DFT results

compound  system  theory  remark  result
amorphous SiO2 with 4.1 OH per nm²  etch step (*O)SiF3 + H2O(g) + H2O(g) → *OH + H2O(g) + SiF3(OH)(g) (H2O breaking the last Si-O back bond, with a second H2O as the proton's relay; once the site has reacted with 2 HF), at the Si that starts bonded to F at 1.56, F at 1.57, F at 1.57 and O at 1.60 Å, whose 1.60 Å bond breaks, 1.45 nm² cell  RPBE//r2SCAN+rVV10  r2SCAN+rVV10 missed its lab check on barriers; one patch of a glass that a learned potential made; one site of one small amorphous model; the surface is metastable, as it has a lower form  activation barrier (from the adsorbed state) 0.48 eV; transition-state energy (relative to the separated reactants) 0.29 eV; reverse barrier (from the adsorbed products) 0.36 eV; overall barrier (largest rise from any state to a later one, desorption included) 0.51 eV
H-terminated Ge(110) except at the reaction site  reaction CH3* + H* → CH4(g) (recombinative desorption) at two bonded surface atoms (Ge-CH3 and Ge-H), 1.36 nm² supercell  HSE06-D3(BJ)//r2SCAN+rVV10 with a ωB97M-V cluster correction  r2SCAN+rVV10 missed its lab check on barriers; a higher saddle may lie on the way; the surface rearranged as it relaxed  activation barrier 2.84 eV; reverse barrier (from the adsorbed products) 1.96 eV
H-capped silicon (100)-(2×1) surface, one H on each atom of the dimers  reaction Si-H* + SnCl4 → Si-Cl* + SnHCl3, surface cell area 1.18 nm²  rev-vdW-DF2//r2SCAN+rVV10  r2SCAN+rVV10 missed its lab check on barriers  activation barrier (from the adsorbed state) 0.89 eV; transition-state energy (relative to the separated reactants) 0.53 eV
otherwise H-terminated 4H-SiC(0001) with bilayer steps  reaction PH3(g) → PH2* + H* (dissociative adsorption; PH2 goes to the Si atom and H to the C atom) at an atom of a step's edge and the lower terrace's nearest (bare C and bare Si), 2.62 nm² supercell  RPBE//r2SCAN+rVV10  r2SCAN+rVV10 missed its lab check on barriers  activation barrier (from the adsorbed state) 0.12 eV; transition-state energy (relative to the separated reactants) -0.60 eV; reverse barrier 2.11 eV
clean (1̄11)-oriented slab of monoclinic HfO₂  ligand transfer O* + TiF4 → O-TiF3* + F*, which hands F to a top Hf atom (originally bonded to 6 O), 1.31 nm² supercell  ωB97M-V//r2SCAN+rVV10  not checked against measurements; a higher saddle may lie on the way; the barrier may be largely the molecule's release from another site  activation barrier (from the adsorbed state) 0.33 eV; transition-state energy (relative to the separated reactants) -2.74 eV; reverse barrier 0.10 eV; overall barrier (largest rise from any state to a later one) 0.33 eV
β-Si3N4(0001) with 6.0 Si-H and 6.0 NH per nm²  etch step (*N)2(*NH)SiH + HF(g) + H2O(g) → (*N)2(*NH)SiF + H2(g) + H2O(g) (HF replacing H, with H2O as the proton's relay), 1.50 nm² supercell  ωB97M-V//r2SCAN+rVV10 with a CCSD(T) cluster correction  r2SCAN+rVV10 missed its lab check on barriers  activation barrier (from the adsorbed state) 1.89 eV; transition-state energy (relative to the separated reactants) 1.02 eV; reverse barrier (from the adsorbed products) 2.96 eV
hydrogenated amorphous silicon carbonitride (SiCN:H) with 39% H (modelled as Si36N22C28H54)  reaction Si-H + H2 → Si-H + H2 of one molecule with one Si-H bond, at the bond with the lowest transition state found  r2SCAN on r2SCAN+rVV10 geometries  barely checked against measurements; the glass is a bond-switching model; probably about 0.2 eV too low, to judge by coupled cluster on molecules  activation barrier (from the molecule's lowest state beside the bond) 1.61 eV
otherwise bare Si(001)-2×1 surface with rebonded SB-type steps  reaction Br* + H* → HBr(g) (recombinative desorption) at two neighbouring rebonded atoms at a step's foot (Si-Br and Ge-H), 4.73 nm² supercell  r2SCAN+rVV10  this method missed its lab check on barriers; a structure isn't fully relaxed; no saddle was found; the steps were kept buckled, though a level form with spins is lower in some methods  activation barrier 2.68 eV
H-covered, 2×2-reconstructed InP(001) surface  reaction Ga(CH3)3(g) + H* → Ga(CH3)2* + CH4(g) (exchange with a surface group; the molecule's C atom bonds to the surface group's H atom, and the rest of the molecule stays on the surface) at a surface P atom, each dimer carrying one hydrogen atom, supercell area 1.39 nm²  r2SCAN+rVV10  not checked against measurements  activation barrier (from the adsorbed state) 0.96 eV; transition-state energy (relative to the separated reactants) 0.00 eV; reverse barrier (from the adsorbed products) 1.28 eV